Relaxed structures from a DFT study of the 180° domain wall on (010) in polar orthorhombic (Pca21) Hf0.750Zr0.250O2

They can include metastable forms and reference structures, such as a clean host or a free molecule. Learned potentials proposed many of the starting structures, and made any amorphous part.

The alloy with the wall at one place (42 Hf, 112 O and 14 Zr atoms), relaxed in r2SCAN+rVV10:
168
Lattice="5.053 5.2409 0.0013 -5.053 5.2409 -0.0013 0.0088 0.0004 35.1365" pbc="T T T"
O 1.179 1.249 0.228
O 1.18 6.49 0.227
O -1.346 6.614 0.231
O 3.705 6.609 0.225
Hf -0.048 2.799 1.145
Hf -2.573 5.059 1.147
Hf 2.483 5.061 1.149
Hf -0.041 8.045 1.15
O 1.821 3.293 2.105
O -0.7 4.572 2.1
O 4.355 4.57 2.115
O 1.834 8.528 2.111
O -0.673 1.953 2.882
O -3.208 5.903 2.879
O 1.865 5.911 2.882
O -0.67 7.196 2.88
Hf -0.017 0.174 3.84
Zr -0.022 5.411 3.839
Zr -2.549 7.694 3.838
Hf 2.51 7.685 3.841
O -1.288 3.844 4.805
O -3.808 4.007 4.796
O 1.244 4.01 4.817
O -1.275 9.103 4.806
O 1.24 1.382 5.22
O -1.281 6.475 5.229
O 3.774 6.472 5.215
O 1.253 6.637 5.219
Hf -0.021 2.788 6.174
Hf -2.549 5.066 6.172
Hf 2.515 5.073 6.174
Hf -0.012 8.037 6.174
O -0.714 4.549 7.149
O 1.81 3.315 7.155
O 4.348 4.551 7.162
O 1.823 8.55 7.158
O -0.692 1.936 7.887
O -3.229 5.924 7.878
O 1.847 5.931 7.881
O -0.688 7.179 7.881
Hf -0.007 0.17 8.868
Zr -0.011 5.404 8.859
Zr -2.54 7.698 8.861
Hf 2.521 7.691 8.866
O -1.273 3.834 9.844
O -3.789 4.02 9.828
O -1.266 9.101 9.836
O 1.257 4.018 9.851
O 1.253 1.388 10.245
O -1.271 6.46 10.241
O 3.787 6.467 10.241
O 1.271 6.637 10.234
Hf -0.007 2.791 11.208
Hf -2.531 5.066 11.205
Hf 2.523 5.078 11.207
Zr -0.006 8.027 11.21
O 1.831 3.308 12.181
O -0.692 4.554 12.191
O 4.347 4.556 12.201
O 1.845 8.553 12.191
O -0.692 1.933 12.915
O -3.228 5.922 12.912
O 1.829 5.931 12.914
O -0.688 7.167 12.925
Hf -0.005 0.172 13.898
Hf -0.009 5.412 13.901
Zr -2.54 7.695 13.895
Hf 2.523 7.692 13.897
O -1.272 3.851 14.858
O -3.794 4.011 14.856
O 1.247 4.013 14.864
O -1.261 9.094 14.864
O 1.254 1.381 15.284
O -1.265 6.467 15.283
O 3.789 6.482 15.264
O 1.256 6.638 15.264
Hf -0.008 2.792 16.231
Hf -2.534 5.065 16.231
Zr 2.523 5.074 16.238
Hf 0.001 8.038 16.23
O 1.845 3.29 17.203
O -0.672 4.566 17.188
O 4.402 4.569 17.196
O 1.865 8.527 17.193
O -0.684 1.947 17.958
O -3.196 5.907 17.966
O 1.855 5.914 17.977
O -0.684 7.201 17.958
Hf -0.024 0.182 18.927
Zr -0.033 5.419 18.918
Hf -2.555 7.683 18.923
Hf 2.5 7.684 18.931
O 1.193 9.108 19.847
O 1.206 3.866 19.87
O -1.328 3.977 19.859
O 3.725 3.993 19.855
O 1.222 1.375 20.295
O -1.298 6.505 20.308
O 3.756 6.492 20.31
O 1.234 6.617 20.32
Hf -0.07 2.799 21.238
Zr -2.593 5.064 21.243
Hf 2.452 5.061 21.235
Hf -0.074 8.041 21.232
O -1.939 3.283 22.208
O 3.108 3.293 22.204
O 0.573 4.576 22.197
O 0.572 9.81 22.19
O 0.583 1.953 22.962
O -1.956 5.913 22.981
O 3.079 5.914 22.971
O 0.562 7.196 22.971
Zr -0.09 0.171 23.927
Hf -0.092 5.417 23.927
Hf -2.618 7.692 23.932
Hf 2.431 7.682 23.929
O 1.171 3.857 24.884
O -1.353 4.008 24.885
O 3.694 4.001 24.894
O 1.179 9.088 24.891
O 1.177 1.241 25.309
O 1.17 6.47 25.302
O -1.352 6.63 25.305
O 3.693 6.633 25.308
Hf -0.097 2.797 26.256
Hf -2.613 5.067 26.257
Hf 2.43 5.071 26.257
Hf -0.086 8.029 26.256
O -1.936 3.307 27.239
O 3.136 3.316 27.239
O 0.597 4.552 27.242
O 0.6 9.795 27.23
O 0.578 1.939 27.963
O -1.933 5.922 27.965
O 3.095 5.929 27.97
O 0.584 7.177 27.971
Zr -0.098 0.164 28.942
Zr -2.62 7.699 28.943
Hf -0.096 5.414 28.951
Hf 2.426 7.69 28.953
O 1.162 3.867 29.915
O -1.364 4.009 29.9
O 3.689 4.015 29.935
O 1.162 9.076 29.92
O 1.161 1.231 30.321
O 1.161 6.474 30.329
O -1.354 6.631 30.324
O 3.675 6.63 30.327
Zr -0.098 2.788 31.291
Zr -2.623 5.07 31.292
Hf 2.421 5.072 31.291
Hf -0.104 8.036 31.292
O -1.973 3.289 32.256
O 3.079 3.288 32.253
O 0.562 4.579 32.256
O 0.545 9.809 32.254
O 0.585 1.947 33.028
O -1.946 5.911 33.033
O 3.106 5.913 33.02
O 0.575 7.194 33.023
Hf -0.077 0.179 33.982
Hf -0.075 5.423 33.985
Hf -2.6 7.683 33.984
Hf 2.448 7.678 33.982
O -1.311 3.869 34.903
O 3.744 3.873 34.91
O -3.837 3.991 34.907
O 1.216 3.991 34.906

The alloy with the wall at one place (42 Hf, 112 O and 14 Zr atoms), relaxed in r2SCAN+rVV10:
168
Lattice="5.053 5.2409 -0.0012 -5.053 5.2409 0.0011 -0.0085 0.0002 35.1354" pbc="T T T"
O -1.278 1.366 0.235
O -3.81 6.497 0.225
O 1.252 6.499 0.235
O -1.279 6.627 0.221
Hf 0.025 2.799 1.159
Zr -2.507 5.064 1.164
Hf 2.547 5.061 1.157
Hf 0.018 8.041 1.153
O -3.171 3.289 2.132
O 1.901 3.287 2.123
O -0.612 4.571 2.119
O -0.633 9.815 2.11
O -0.625 1.958 2.889
O -3.138 5.916 2.902
O 1.914 5.911 2.892
O -0.621 7.191 2.886
Zr 0.036 0.169 3.85
Hf 0.047 5.419 3.847
Hf 2.57 7.687 3.849
Hf -2.483 7.688 3.855
O -1.221 3.858 4.802
O -3.744 4.001 4.818
O 1.303 4.009 4.803
O -1.228 9.089 4.816
O 1.308 1.394 5.233
O -1.219 6.473 5.222
O 3.825 6.48 5.231
O 1.304 6.628 5.222
Hf 0.037 2.797 6.177
Hf -2.478 5.068 6.179
Hf 2.561 5.07 6.178
Hf 0.047 8.03 6.179
O -3.172 3.311 7.167
O 1.873 3.313 7.155
O -0.638 4.559 7.158
O -0.658 9.789 7.158
O -0.641 1.941 7.888
O -3.155 5.925 7.887
O 1.893 5.927 7.893
O -0.62 7.175 7.891
Zr 0.043 0.164 8.865
Hf 0.051 5.415 8.873
Zr -2.479 7.699 8.867
Hf 2.574 7.69 8.872
O -1.211 3.855 9.822
O -3.738 3.996 9.838
O 1.315 4.028 9.842
O -1.212 9.089 9.857
O 1.316 1.39 10.242
O -1.198 6.474 10.248
O 3.831 6.473 10.245
O 1.316 6.63 10.251
Zr 0.048 2.794 11.214
Zr -2.478 5.075 11.213
Hf 2.581 5.067 11.214
Hf 0.055 8.032 11.213
O -3.139 3.284 12.178
O 1.933 3.294 12.174
O -0.605 4.572 12.18
O -0.6 9.816 12.174
O 1.902 5.909 12.945
O -0.627 7.19 12.941
O -0.631 1.951 12.954
O -3.16 5.915 12.952
Hf 0.025 0.18 13.905
Hf 0.029 5.424 13.906
Hf -2.497 7.683 13.907
Hf 2.551 7.679 13.903
O 1.253 3.872 14.828
O -1.274 3.991 14.831
O 3.78 3.991 14.826
O 1.252 9.113 14.83
O 1.28 1.373 15.288
O -1.245 6.491 15.285
O 3.806 6.49 15.287
O 1.281 6.611 15.285
Hf -0.024 2.8 16.205
Hf -2.551 5.059 16.207
Hf 2.508 5.061 16.206
Hf -0.019 8.045 16.208
O -1.895 3.292 17.173
O 3.162 3.289 17.159
O 0.64 4.567 17.165
O 0.627 9.816 17.167
O 0.595 1.951 17.942
O -1.921 5.907 17.937
O 3.133 5.907 17.942
O 0.616 7.199 17.939
Hf -0.048 0.177 18.898
Zr -0.041 5.409 18.899
Zr -2.57 7.691 18.899
Hf 2.48 7.688 18.898
O 1.218 3.851 19.876
O -1.315 3.999 19.867
O 3.751 4.018 19.863
O 1.217 9.096 19.853
O -1.311 1.39 20.271
O -3.845 6.467 20.28
O 1.222 6.48 20.281
O -1.31 6.627 20.286
Hf -0.052 2.788 21.233
Hf -2.579 5.067 21.23
Hf 2.486 5.073 21.232
Hf -0.043 8.038 21.232
O -1.882 3.313 22.222
O 3.175 3.312 22.207
O 0.655 4.546 22.215
O 0.639 9.795 22.214
O 0.616 1.933 22.945
O -1.903 5.926 22.936
O 3.158 5.93 22.941
O 0.637 7.182 22.94
Hf -0.055 0.173 23.926
Zr -0.053 5.401 23.918
Zr -2.58 7.698 23.921
Hf 2.473 7.69 23.922
O 1.204 3.841 24.914
O -1.326 4.006 24.901
O 3.733 4.031 24.895
O 1.21 9.094 24.883
O -1.323 1.396 25.296
O -3.857 6.461 25.306
O 1.214 6.466 25.292
O -1.328 6.628 25.299
Hf -0.063 2.789 26.267
Hf -2.585 5.071 26.262
Hf 2.468 5.073 26.267
Zr -0.049 8.028 26.266
O -1.901 3.306 27.247
O 3.15 3.314 27.24
O 0.63 4.553 27.253
O 0.641 9.798 27.253
O 0.619 1.928 27.973
O -1.884 5.925 27.967
O 3.157 5.927 27.975
O 0.634 7.173 27.983
Hf -0.055 0.176 28.954
Hf -0.058 5.409 28.96
Zr -2.58 7.694 28.954
Hf 2.471 7.694 28.954
O 1.197 3.853 29.919
O -1.324 4.012 29.918
O 3.743 4.013 29.918
O 1.208 9.093 29.917
O -1.318 1.399 30.322
O -3.854 6.469 30.338
O 1.202 6.481 30.325
O -1.319 6.62 30.341
Hf -0.063 2.795 31.288
Hf -2.591 5.065 31.29
Zr 2.473 5.076 31.293
Hf -0.058 8.037 31.288
O 0.595 4.565 32.247
O -1.922 3.293 32.256
O 3.135 3.284 32.252
O 0.597 9.811 32.251
O 0.607 1.954 33.02
O -1.933 5.911 33.023
O 3.143 5.911 33.032
O 0.627 7.195 33.01
Hf -0.038 0.181 33.983
Zr -0.038 5.42 33.977
Hf -2.569 7.684 33.98
Hf 2.49 7.684 33.986
O -1.259 3.858 34.922
O -3.788 3.984 34.908
O 1.272 3.986 34.919
O -1.259 9.118 34.908

The alloy with the wall at one place (42 Hf, 112 O and 14 Zr atoms), relaxed in r2SCAN+rVV10:
168
Lattice="5.053 5.2409 0 -5.053 5.2409 0 -0.0166 0 35.1354" pbc="T T T"
O -1.281 1.367 0.236
O -3.813 6.497 0.226
O 1.248 6.499 0.237
O -1.283 6.627 0.223
Hf 0.022 2.8 1.161
Zr -2.511 5.064 1.165
Hf 2.544 5.06 1.158
Hf 0.014 8.042 1.154
O 1.9 3.286 2.122
O -0.614 4.573 2.118
O 1.881 8.528 2.131
O -0.634 9.817 2.107
O -0.628 1.959 2.892
O -3.141 5.915 2.903
O 1.911 5.91 2.895
O -0.624 7.192 2.889
Hf 0.039 5.42 3.849
Zr 0.029 0.171 3.851
Hf -2.49 7.687 3.856
Hf 2.563 7.686 3.851
O -1.229 3.862 4.797
O -3.752 3.996 4.812
O 1.295 4.005 4.798
O -1.235 9.093 4.809
O 1.302 1.387 5.237
O -1.225 6.48 5.226
O 3.818 6.487 5.236
O 1.297 6.622 5.226
Hf 0.033 2.8 6.173
Hf -2.482 5.063 6.176
Hf 2.557 5.067 6.176
Hf 0.042 8.034 6.177
O -3.153 3.295 7.145
O 1.894 3.296 7.13
O -0.618 4.575 7.135
O -0.638 9.805 7.133
O -0.631 1.962 7.905
O -3.144 5.906 7.904
O 1.901 5.908 7.91
O -0.612 7.193 7.908
Zr 0.016 0.174 8.863
Hf 0.025 5.423 8.871
Zr -2.506 7.689 8.863
Hf 2.547 7.681 8.874
O 1.25 3.891 9.806
O -1.279 3.991 9.791
O 3.779 3.99 9.825
O 1.249 9.097 9.813
O 1.28 1.373 10.247
O 3.795 6.493 10.249
O -1.235 6.495 10.256
O 1.28 6.607 10.258
Zr -0.014 2.799 11.192
Zr -2.542 5.066 11.19
Hf 2.506 5.065 11.19
Hf -0.021 8.039 11.19
O -1.899 3.288 12.158
O 3.15 3.286 12.152
O 0.635 4.582 12.157
O 0.616 9.81 12.154
O 0.635 1.946 12.926
O -1.896 5.913 12.932
O 3.156 5.917 12.917
O 0.624 7.191 12.923
Hf -0.039 0.175 13.881
Hf -0.037 5.418 13.885
Hf -2.561 7.689 13.885
Hf 2.485 7.685 13.88
O 1.229 3.856 14.834
O -1.299 4.005 14.837
O 3.756 4.008 14.833
O 1.228 9.097 14.836
O -1.299 1.388 15.252
O -3.825 6.475 15.257
O 1.23 6.474 15.255
O -1.297 6.63 15.259
Hf -0.038 2.792 16.204
Hf -2.565 5.067 16.206
Hf 2.495 5.071 16.205
Hf -0.032 8.037 16.207
O -1.873 3.311 17.192
O 3.183 3.31 17.18
O 0.662 4.549 17.184
O 0.648 9.797 17.189
O 0.624 1.935 17.918
O -1.893 5.924 17.914
O 3.162 5.926 17.919
O 0.646 7.182 17.915
Hf -0.046 0.174 18.896
Zr -0.041 5.404 18.896
Zr -2.568 7.697 18.895
Hf 2.481 7.693 18.897
O 1.216 3.845 19.88
O -1.317 4.007 19.872
O 3.749 4.026 19.868
O 1.215 9.089 19.86
O -1.314 1.396 20.266
O -3.847 6.462 20.274
O 1.22 6.475 20.275
O -1.313 6.634 20.28
Hf -0.054 2.787 21.235
Hf -2.582 5.068 21.233
Hf 2.483 5.075 21.234
Hf -0.046 8.037 21.234
O -1.881 3.314 22.226
O 3.175 3.314 22.211
O 0.655 4.546 22.217
O 0.639 9.794 22.219
O 0.618 1.931 22.945
O -1.901 5.929 22.935
O 3.16 5.932 22.941
O 0.639 7.18 22.939
Hf -0.057 0.173 23.928
Zr -0.055 5.401 23.92
Zr -2.581 7.699 23.922
Hf 2.471 7.692 23.925
O 1.201 3.841 24.916
O -1.329 4.008 24.903
O 3.731 4.032 24.897
O 1.208 9.094 24.886
O -1.325 1.397 25.297
O -3.859 6.462 25.306
O 1.212 6.466 25.294
O -1.331 6.63 25.301
Hf -0.066 2.79 26.269
Hf -2.588 5.071 26.264
Hf 2.465 5.074 26.269
Zr -0.052 8.028 26.268
O -1.904 3.307 27.249
O 3.148 3.315 27.242
O 0.628 4.553 27.255
O 0.638 9.799 27.257
O 0.616 1.929 27.975
O -1.887 5.926 27.969
O 3.154 5.928 27.977
O 0.632 7.173 27.984
Hf -0.058 0.177 28.957
Hf -0.06 5.409 28.962
Zr -2.583 7.694 28.955
Hf 2.468 7.694 28.957
O 1.193 3.853 29.921
O -1.327 4.012 29.919
O 3.74 4.013 29.919
O 1.205 9.094 29.92
O -1.321 1.399 30.323
O -3.857 6.47 30.338
O 1.199 6.481 30.327
O -1.323 6.62 30.343
Hf -0.066 2.795 31.291
Hf -2.595 5.065 31.292
Zr 2.47 5.076 31.295
Hf -0.062 8.038 31.29
O 0.592 4.566 32.248
O -1.926 3.293 32.257
O 3.131 3.284 32.254
O 0.593 9.812 32.253
O 0.604 1.955 33.021
O -1.937 5.912 33.025
O 3.14 5.911 33.035
O 0.623 7.195 33.012
Hf -0.042 0.181 33.985
Zr -0.042 5.42 33.979
Hf -2.573 7.684 33.981
Hf 2.486 7.684 33.989
O -1.271 3.858 34.922
O -3.8 3.984 34.909
O 1.261 3.986 34.92
O -1.271 9.118 34.908

The alloy with the wall at one place (42 Hf, 112 O and 14 Zr atoms), relaxed in r2SCAN+rVV10:
168
Lattice="5.053 5.2409 0 -5.053 5.2409 0 -0.0166 0 35.1354" pbc="T T T"
O 1.175 1.256 0.219
O 1.183 6.499 0.23
O -1.348 6.627 0.216
O 3.706 6.607 0.23
Hf -0.051 8.041 1.148
Hf -0.044 2.799 1.154
Zr -2.576 5.064 1.159
Hf 2.479 5.06 1.152
O 1.833 3.287 2.117
O -0.681 4.571 2.114
O 4.351 4.574 2.103
O 1.813 8.53 2.127
O -0.695 1.958 2.884
O -3.207 5.916 2.896
O 1.844 5.91 2.887
O -0.69 7.191 2.881
Zr -0.034 0.169 3.845
Hf -0.023 5.419 3.842
Hf -2.553 7.688 3.849
Hf 2.5 7.687 3.845
O -1.291 3.857 4.798
O -3.814 4.001 4.814
O 1.233 4.009 4.798
O -1.298 9.088 4.81
O 1.238 1.395 5.227
O -1.289 6.472 5.216
O 3.755 6.479 5.226
O 1.234 6.629 5.216
Hf -0.034 2.796 6.172
Hf -2.549 5.068 6.175
Hf 2.49 5.07 6.174
Hf -0.024 8.029 6.175
O 1.799 3.314 7.151
O 4.321 4.546 7.154
O -0.712 4.556 7.155
O 1.807 8.554 7.165
O -0.715 1.94 7.881
O -3.228 5.926 7.878
O 1.82 5.928 7.886
O -0.693 7.173 7.884
Zr -0.026 0.162 8.859
Hf -0.019 5.413 8.868
Zr -2.549 7.7 8.86
Hf 2.504 7.69 8.868
O -1.28 3.849 9.823
O -3.808 4.001 9.84
O 1.246 4.033 9.843
O -1.281 9.083 9.858
O 1.246 1.397 10.234
O -1.269 6.466 10.239
O 3.761 6.465 10.238
O 1.246 6.637 10.242
Zr -0.026 2.788 11.214
Zr -2.552 5.079 11.213
Hf 2.507 5.071 11.213
Hf -0.019 8.027 11.212
O 1.833 3.31 12.194
O -0.705 4.555 12.199
O 4.35 4.557 12.194
O 1.813 8.542 12.199
O -0.725 1.931 12.93
O -3.255 5.934 12.927
O 1.808 5.928 12.921
O -0.722 7.171 12.919
Hf -0.034 0.171 13.904
Hf -0.029 5.416 13.904
Hf -2.556 7.69 13.904
Hf 2.492 7.687 13.903
O -1.298 3.853 14.854
O -3.823 4.009 14.857
O 1.231 4.008 14.856
O -1.295 9.094 14.86
O 1.232 1.386 15.278
O -1.294 6.477 15.275
O 3.758 6.475 15.278
O 1.233 6.626 15.276
Hf -0.033 2.793 16.224
Hf -2.557 5.065 16.226
Hf 2.5 5.065 16.229
Hf -0.024 8.039 16.23
O 1.824 3.297 17.187
O -0.698 4.569 17.181
O 4.359 4.569 17.191
O 1.837 8.532 17.188
O -0.691 1.957 17.962
O -3.227 5.901 17.958
O 1.846 5.912 17.96
O -0.691 7.197 17.956
Hf -0.049 0.182 18.92
Zr -0.051 5.417 18.917
Zr -2.581 7.686 18.92
Hf 2.48 7.683 18.921
O 1.177 9.113 19.846
O 1.18 3.869 19.868
O -1.354 3.981 19.858
O 3.712 4.002 19.857
O 1.201 1.361 20.309
O -1.317 6.49 20.314
O 3.734 6.496 20.299
O 1.215 6.619 20.308
Hf -0.099 2.797 21.234
Hf -2.627 5.058 21.231
Hf 2.437 5.067 21.23
Hf -0.091 8.046 21.23
O -1.966 3.294 22.2
O 3.089 3.292 22.185
O 0.568 4.566 22.192
O 0.556 9.814 22.195
O 0.523 1.95 22.967
O -1.996 5.909 22.958
O 3.066 5.913 22.963
O 0.544 7.199 22.962
Hf -0.122 0.177 23.927
Zr -0.12 5.406 23.919
Zr -2.646 7.694 23.921
Hf 2.405 7.687 23.924
O 1.139 3.849 24.906
O -1.391 4 24.893
O 3.669 4.024 24.888
O 1.146 9.102 24.877
O 1.133 1.226 25.308
O 1.151 6.472 25.296
O -1.391 6.623 25.303
O 3.667 6.632 25.299
Hf -0.127 2.791 26.262
Hf -2.649 5.07 26.258
Hf 2.404 5.072 26.263
Zr -0.113 8.03 26.262
O -1.969 3.305 27.241
O 3.083 3.313 27.234
O 0.562 4.555 27.247
O 0.573 9.8 27.249
O 0.549 1.93 27.971
O -1.954 5.924 27.966
O 3.087 5.926 27.974
O 0.564 7.175 27.981
Zr -2.647 7.694 28.949
Hf -0.122 0.177 28.951
Hf -0.125 5.41 28.956
Hf 2.403 7.694 28.951
O 1.129 3.853 29.914
O -1.391 4.011 29.913
O 3.675 4.013 29.913
O 1.141 9.095 29.913
O 1.132 1.229 30.332
O 1.135 6.482 30.321
O -1.387 6.619 30.337
O 3.668 6.64 30.318
Hf -0.131 2.795 31.284
Hf -2.659 5.065 31.285
Zr 2.406 5.076 31.288
Hf -0.126 8.038 31.283
O 3.067 3.284 32.248
O 0.527 4.566 32.242
O 0.529 9.812 32.247
O -1.991 3.293 32.251
O 0.539 1.955 33.015
O -2.002 5.911 33.018
O 3.075 5.911 33.029
O 0.558 7.195 33.005
Hf -0.106 0.181 33.979
Zr -0.107 5.42 33.972
Hf -2.638 7.684 33.974
Hf 2.421 7.684 33.983
O -1.336 3.858 34.917
O 3.717 3.877 34.902
O 1.196 3.985 34.914
O 1.188 9.225 34.903

The alloy with the wall at one place (42 Hf, 112 O and 14 Zr atoms), relaxed in r2SCAN+rVV10:
168
Lattice="5.053 5.2409 0 -5.053 5.2409 0 -0.0166 0 35.1354" pbc="T T T"
O 1.18 1.256 0.221
O 1.188 6.498 0.231
O -1.343 6.626 0.218
O 3.712 6.606 0.231
Hf -0.047 8.04 1.149
Hf -0.039 2.798 1.155
Zr -2.572 5.064 1.16
Hf 2.483 5.06 1.153
O 1.837 3.286 2.118
O -0.678 4.57 2.115
O 4.356 4.573 2.104
O 1.817 8.529 2.128
O -0.691 1.957 2.885
O -3.204 5.915 2.897
O 1.848 5.909 2.888
O -0.687 7.191 2.882
Zr -0.031 0.168 3.846
Hf -0.02 5.418 3.843
Hf 2.503 7.686 3.846
Hf -2.55 7.687 3.85
O -1.289 3.856 4.798
O -3.812 4 4.814
O 1.235 4.008 4.799
O -1.295 9.087 4.811
O 1.24 1.394 5.228
O -1.287 6.471 5.217
O 3.757 6.478 5.227
O 1.236 6.628 5.217
Hf -0.032 2.795 6.173
Hf -2.547 5.067 6.175
Hf 2.491 5.07 6.174
Hf -0.022 8.029 6.176
O 1.8 3.314 7.152
O 4.321 4.544 7.154
O -0.712 4.556 7.156
O 1.808 8.553 7.165
O -0.714 1.939 7.881
O -3.227 5.925 7.879
O 1.82 5.927 7.886
O -0.692 7.173 7.885
Zr -0.026 0.162 8.86
Hf -0.019 5.412 8.868
Zr -2.549 7.7 8.861
Hf 2.504 7.69 8.869
O -1.282 3.848 9.824
O -3.809 4.001 9.841
O 1.244 4.033 9.844
O -1.283 9.083 9.859
O 1.245 1.397 10.234
O -1.27 6.465 10.239
O 3.76 6.464 10.238
O 1.245 6.637 10.243
Zr -0.028 2.788 11.214
Zr -2.554 5.079 11.213
Hf 2.504 5.071 11.214
Hf -0.021 8.026 11.213
O 1.827 3.312 12.196
O -0.711 4.553 12.202
O 4.345 4.555 12.196
O 1.807 8.544 12.201
O -0.73 1.93 12.928
O -3.26 5.935 12.925
O 1.804 5.929 12.92
O -0.726 7.17 12.917
Hf -0.036 0.17 13.903
Hf -0.031 5.415 13.903
Hf -2.558 7.692 13.904
Hf 2.49 7.688 13.903
O -1.3 3.848 14.86
O -3.826 4.014 14.864
O 1.228 4.012 14.861
O -1.297 9.09 14.866
O 1.228 1.394 15.274
O -1.297 6.47 15.271
O 3.755 6.468 15.275
O 1.229 6.632 15.273
Hf -0.039 2.79 16.228
Hf -2.563 5.069 16.23
Hf 2.493 5.069 16.231
Hf -0.031 8.036 16.233
O 1.792 3.313 17.209
O -0.728 4.554 17.203
O 4.327 4.551 17.217
O 1.807 8.547 17.212
O -0.713 1.937 17.944
O -3.249 5.92 17.939
O 1.824 5.929 17.942
O -0.713 7.178 17.937
Hf -0.034 0.172 18.921
Zr -0.039 5.408 18.921
Zr -2.566 7.698 18.921
Hf 2.493 7.688 18.921
O -1.304 3.842 19.886
O -3.824 4.01 19.878
O 1.229 4.013 19.899
O -1.291 9.101 19.889
O 1.226 1.38 20.302
O -1.294 6.477 20.31
O 3.76 6.474 20.295
O 1.239 6.635 20.3
Hf -0.034 2.791 21.255
Hf -2.561 5.063 21.254
Hf 2.503 5.071 21.256
Hf -0.024 8.04 21.255
O 1.82 3.299 22.217
O -0.704 4.565 22.209
O 4.358 4.568 22.223
O 1.834 8.533 22.217
O -0.698 1.954 22.989
O -3.233 5.904 22.981
O 1.842 5.913 22.984
O -0.691 7.197 22.983
Zr -0.053 5.413 23.942
Zr -2.582 7.686 23.946
Hf 2.479 7.681 23.948
Hf -0.052 0.18 23.953
O 1.178 3.87 24.903
O -1.353 3.976 24.887
O 3.705 4.006 24.885
O 1.181 9.119 24.872
O 1.2 1.361 25.339
O -1.324 6.48 25.331
O 3.733 6.496 25.334
O 1.218 6.61 25.33
Hf -0.098 2.799 26.266
Hf -2.621 5.058 26.262
Hf 2.43 5.066 26.264
Zr -0.087 8.039 26.266
O -1.976 3.286 27.225
O 3.073 3.293 27.217
O 0.553 4.572 27.232
O 0.566 9.819 27.232
O 0.531 1.945 27.996
O -1.972 5.906 27.991
O 3.069 5.909 28
O 0.546 7.19 28.006
Hf -0.116 0.18 28.956
Hf -0.118 5.412 28.961
Zr -2.64 7.689 28.954
Hf 2.41 7.689 28.956
O 1.138 3.859 29.912
O -1.382 4.003 29.91
O 3.684 4.004 29.911
O 1.15 9.1 29.911
O 1.142 1.232 30.34
O 1.144 6.485 30.329
O -1.377 6.614 30.345
O 3.677 6.634 30.326
Hf -0.121 2.795 31.285
Hf -2.65 5.063 31.286
Zr 2.415 5.073 31.289
Hf -0.117 8.038 31.284
O 3.072 3.282 32.247
O 0.533 4.566 32.241
O 0.535 9.812 32.246
O -1.985 3.291 32.25
O 0.542 1.955 33.018
O -1.998 5.909 33.021
O 3.079 5.908 33.032
O 0.562 7.195 33.009
Hf -0.101 0.18 33.98
Zr -0.101 5.419 33.973
Hf -2.633 7.683 33.976
Hf 2.427 7.682 33.983
O -1.33 3.856 34.917
O 1.201 3.985 34.915
O -1.331 9.116 34.903
O 1.193 9.224 34.904
